DFT results

* FrLuS$_2$, slab model of the (11$\bar{2}$0) surface, about 8 Å thick (on the ordered crystal's own axes), with Cs for the outermost Fr: DFT (r2SCAN) electron affinity 1.61 eV
* CdIn4P4Se (space group R3m), (11-20) surface, 4.2 Å film: HSE12 electron affinity 3.26 eV
* ordered Cd$_{0.8}$Zn$_{0.2}$S$_{0.2}$Se$_{0.8}$ (space group R3m, no. 160), (11$\bar{2}$0) slab, 4.2 Å film: DFT (r2SCAN) electron affinity 3.65 eV
* CdZnS2 (space group Pmn21), (110) surface, 3.4 Å film: DFT (PBEsol) electron affinity 3.55 eV
* ordered Hg$_{0.4}$Zn$_{0.6}$S (space group Imm2, no. 44), (100) slab, 7.8 Å film: hybrid DFT (HSE06) electron affinity 4.00 eV
* Ag$_2$SnTe$_3$ (space group Cmc2$_1$, no. 36), (100) slab, 20.2 Å film: DFT (r2SCAN) electron affinity 4.41 eV
* Mg$_2$Sn$_2$GeO$_8$ (space group C2/m, no. 12), (100) slab, 10.0 Å film: HISS electron affinity 2.85 eV
* thortveitite-type Mn$_2$As$_2$O$_7$, (110) slab, 10.4 Å film: DFT (LDA) (remark: not the ground state) electron affinity 4.46 eV